Relaxed structures from a DFT study of the reaction GeH2* → Ge* + H2(g) (elimination from an adsorbed fragment; the group's H leaves with one of its own H atoms) bridging neighbouring atoms of two dimers in one row (Ge and Ge) on otherwise H-covered Ge(001)-2×1

They can include metastable forms and reference structures, such as a clean host or a free molecule. Learned potentials proposed many of the starting structures, and made any amorphous part.

A slab (Ge113H48), relaxed in r2SCAN+rVV10 with the first 64 atoms held:
161
Lattice="16.001 0 0 0 16.001 0 0 0 27.5" pbc="T T F"
H 2 0.829 6
H 6 0.829 6
H 10.001 0.829 6
H 14.001 0.829 6
H 2 3.171 6
H 6 3.171 6
H 10.001 3.171 6
H 14.001 3.171 6
H 2 4.829 6
H 6 4.829 6
H 10.001 4.829 6
H 14.001 4.829 6
H 2 7.171 6
H 6 7.171 6
H 10.001 7.171 6
H 14.001 7.171 6
H 2 8.83 6
H 6 8.83 6
H 10.001 8.83 6
H 14.001 8.83 6
H 2 11.172 6
H 6 11.172 6
H 10.001 11.172 6
H 14.001 11.172 6
H 2 12.83 6
H 6 12.83 6
H 10.001 12.83 6
H 14.001 12.83 6
H 2 15.172 6
H 6 15.172 6
H 10.001 15.172 6
H 14.001 15.172 6
Ge 2 2 7
Ge 6 2 7
Ge 10.001 2 7
Ge 14.001 2 7
Ge 2 6 7
Ge 6 6 7
Ge 10.001 6 7
Ge 14.001 6 7
Ge 2 10.001 7
Ge 6 10.001 7
Ge 10.001 10.001 7
Ge 14.001 10.001 7
Ge 2 14.001 7
Ge 6 14.001 7
Ge 10.001 14.001 7
Ge 14.001 14.001 7
Ge 0 2 8.414
Ge 4 2 8.414
Ge 8.001 2 8.414
Ge 12.001 2 8.414
Ge 0 6 8.414
Ge 4 6 8.414
Ge 8.001 6 8.414
Ge 12.001 6 8.414
Ge 0 10.001 8.414
Ge 4 10.001 8.414
Ge 8.001 10.001 8.414
Ge 12.001 10.001 8.414
Ge 0 14.001 8.414
Ge 4 14.001 8.414
Ge 8.001 14.001 8.414
Ge 12.001 14.001 8.414
Ge 15.961 -0.001 9.826
Ge 4.033 4.003 9.831
Ge 7.967 4.003 9.831
Ge 12.011 4.008 9.841
Ge 15.96 4.002 9.826
Ge 4.027 7.993 9.812
Ge 7.971 7.996 9.816
Ge 12.057 7.985 9.804
Ge 15.977 7.998 9.82
Ge 4.027 12.008 9.812
Ge 7.971 12.005 9.816
Ge 12.057 12.016 9.804
Ge 15.978 12.003 9.819
Ge 4.033 15.998 9.831
Ge 7.966 15.998 9.831
Ge 12.011 15.993 9.842
Ge 1.994 0.001 11.15
Ge 1.994 4 11.15
Ge 2.005 8 11.15
Ge 10.024 7.959 11.104
Ge 2.005 12.001 11.149
Ge 10.025 12.042 11.104
Ge 9.976 4.021 11.195
Ge 9.976 15.98 11.195
Ge 6.006 4.007 11.34
Ge 13.989 4.004 11.331
Ge 5.991 7.982 11.298
Ge 14.014 7.993 11.315
Ge 5.991 12.019 11.298
Ge 14.014 12.009 11.314
Ge 6.006 15.994 11.34
Ge 13.989 15.998 11.331
Ge 10.121 10.001 12.352
Ge 1.993 2 12.515
Ge 9.986 2 12.533
Ge 1.991 6 12.512
Ge 2.026 10.001 12.512
Ge 1.991 14.001 12.512
Ge 9.958 6.038 12.583
Ge 9.959 13.963 12.583
Ge 5.989 10 12.701
Ge 5.997 2 12.795
Ge 13.989 2 12.792
Ge 6.004 6.015 12.814
Ge 13.986 6.006 12.798
Ge 14.038 10.001 12.756
Ge 6.004 13.986 12.814
Ge 13.986 13.995 12.797
Ge 8.193 10.001 13.752
Ge 11.917 10.001 14.009
Ge 0.11 2 14.075
Ge 3.874 2 14.076
Ge 8.108 2.001 14.096
Ge 11.871 2 14.09
Ge 0.112 6.004 14.077
Ge 3.872 6 14.07
Ge 11.867 6.019 14.107
Ge 0.139 10.001 14.062
Ge 3.913 10.001 14.072
Ge 0.112 13.997 14.077
Ge 3.872 14.001 14.071
Ge 11.867 13.982 14.107
Ge 8.081 6.077 14.208
Ge 8.081 13.925 14.207
Ge 0.746 -0.001 15.335
Ge 3.241 -0.001 15.335
Ge 0.746 4.001 15.335
Ge 3.241 4.001 15.335
Ge 0.762 8.005 15.331
Ge 3.258 8.003 15.331
Ge 11.24 8.059 15.318
Ge 11.239 11.943 15.318
Ge 0.762 11.996 15.332
Ge 3.258 11.998 15.332
Ge 8.741 4.007 15.376
Ge 11.239 4.005 15.355
Ge 8.742 8.234 15.352
Ge 8.742 11.768 15.351
Ge 8.741 15.994 15.376
Ge 11.239 15.996 15.355
H 0.21 -0.001 16.778
H 8.233 0.048 16.828
H 11.781 0.004 16.795
H 0.211 4 16.778
H 3.777 4.004 16.777
H 8.234 3.951 16.828
H 11.781 3.998 16.795
H 0.225 8.017 16.773
H 3.794 8.001 16.773
H 11.796 8.115 16.753
H 11.795 11.887 16.753
H 0.225 11.983 16.773
H 3.794 12.002 16.774
H 3.778 15.998 16.777
H 6.493 10.001 17.043
Ge 8.031 10.002 16.997
H 8.549 10.002 18.446

A slab (Ge113H46), relaxed in r2SCAN+rVV10 with the first 64 atoms held:
159
Lattice="16.001 0 0 0 16.001 0 0 0 27.5" pbc="T T F"
H 2 0.829 6
H 6 0.829 6
H 10.001 0.829 6
H 14.001 0.829 6
H 2 3.171 6
H 6 3.171 6
H 10.001 3.171 6
H 14.001 3.171 6
H 2 4.829 6
H 6 4.829 6
H 10.001 4.829 6
H 14.001 4.829 6
H 2 7.171 6
H 6 7.171 6
H 10.001 7.171 6
H 14.001 7.171 6
H 2 8.83 6
H 6 8.83 6
H 10.001 8.83 6
H 14.001 8.83 6
H 2 11.172 6
H 6 11.172 6
H 10.001 11.172 6
H 14.001 11.172 6
H 2 12.83 6
H 6 12.83 6
H 10.001 12.83 6
H 14.001 12.83 6
H 2 15.172 6
H 6 15.172 6
H 10.001 15.172 6
H 14.001 15.172 6
Ge 2 2 7
Ge 6 2 7
Ge 10.001 2 7
Ge 14.001 2 7
Ge 2 6 7
Ge 6 6 7
Ge 10.001 6 7
Ge 14.001 6 7
Ge 2 10.001 7
Ge 6 10.001 7
Ge 10.001 10.001 7
Ge 14.001 10.001 7
Ge 2 14.001 7
Ge 6 14.001 7
Ge 10.001 14.001 7
Ge 14.001 14.001 7
Ge 0 2 8.414
Ge 4 2 8.414
Ge 8.001 2 8.414
Ge 12.001 2 8.414
Ge 0 6 8.414
Ge 4 6 8.414
Ge 8.001 6 8.414
Ge 12.001 6 8.414
Ge 0 10.001 8.414
Ge 4 10.001 8.414
Ge 8.001 10.001 8.414
Ge 12.001 10.001 8.414
Ge 0 14.001 8.414
Ge 4 14.001 8.414
Ge 8.001 14.001 8.414
Ge 12.001 14.001 8.414
Ge 15.969 0 9.823
Ge 4.038 4.003 9.829
Ge 7.97 4.002 9.829
Ge 12.022 4.006 9.836
Ge 15.968 4 9.823
Ge 4.017 7.991 9.807
Ge 7.97 7.999 9.818
Ge 12.04 7.997 9.82
Ge 15.973 7.998 9.818
Ge 4.018 12.01 9.806
Ge 7.97 12.002 9.819
Ge 12.041 12.005 9.819
Ge 15.974 12.003 9.818
Ge 4.038 15.998 9.83
Ge 7.97 15.999 9.829
Ge 12.022 15.996 9.836
Ge 2.001 0.001 11.149
Ge 2.001 4 11.148
Ge 2 7.999 11.148
Ge 10.005 7.982 11.144
Ge 2 12.003 11.148
Ge 10.005 12.019 11.143
Ge 9.987 4.015 11.18
Ge 9.988 15.987 11.179
Ge 14.001 0.001 11.324
Ge 6.011 4.007 11.338
Ge 14 4 11.324
Ge 5.982 7.976 11.283
Ge 14.012 7.994 11.314
Ge 5.982 12.026 11.283
Ge 14.012 12.008 11.314
Ge 6.011 15.994 11.338
Ge 2 2.001 12.513
Ge 9.993 2.001 12.525
Ge 2.001 6 12.511
Ge 2.026 10.001 12.508
Ge 10.112 10.001 12.469
Ge 2.001 14.002 12.511
Ge 9.981 6.024 12.565
Ge 9.982 13.977 12.564
Ge 5.962 10.001 12.665
Ge 6.005 2.001 12.792
Ge 13.996 2 12.788
Ge 6.011 6.016 12.806
Ge 14.002 6 12.786
Ge 14.046 10.001 12.757
Ge 6.012 13.985 12.806
Ge 14.003 14.002 12.786
Ge 8.102 10 13.844
Ge 0.117 2.001 14.073
Ge 3.882 2 14.073
Ge 8.118 2.001 14.091
Ge 11.877 2.001 14.081
Ge 0.122 6.003 14.073
Ge 3.883 6.001 14.069
Ge 11.891 6.005 14.09
Ge 0.145 10.001 14.062
Ge 3.916 10.001 14.064
Ge 11.952 10 14.062
Ge 0.123 13.999 14.075
Ge 3.883 14.001 14.069
Ge 11.89 13.997 14.09
Ge 8.105 6.08 14.167
Ge 8.106 13.921 14.166
Ge 0.755 0 15.334
Ge 3.25 0 15.333
Ge 11.245 -0.001 15.344
Ge 0.753 4.001 15.333
Ge 3.249 4.001 15.332
Ge 11.246 4.003 15.343
Ge 0.77 8.004 15.328
Ge 3.266 8.005 15.326
Ge 11.282 8.029 15.325
Ge 0.77 11.997 15.329
Ge 3.267 11.997 15.327
Ge 11.281 11.972 15.324
Ge 8.747 4.016 15.358
Ge 8.78 11.871 15.448
Ge 8.746 15.985 15.357
Ge 8.78 8.129 15.45
Ge 7.356 10.002 16.337
H 0.219 -0.001 16.776
H 8.237 0.027 16.809
H 11.788 0.004 16.784
H 0.218 4.002 16.776
H 3.786 4.004 16.774
H 8.239 3.973 16.81
H 11.788 3.998 16.783
H 0.235 8.014 16.771
H 3.802 8.01 16.768
H 11.84 8.051 16.76
H 0.235 11.985 16.772
H 3.802 11.993 16.769
H 11.838 11.952 16.76
H 3.787 15.999 16.775
